Task: estimate the Stillinger-Weber (force field) result for CdZn3Te4 (space group Pm).
Answer: volume per atom 29.7 Å3/atom

Q: What does HSE06 give for BaMg2PAs (space group P4mm)?
A: The computed band gap E$_g$ is 1.81 eV.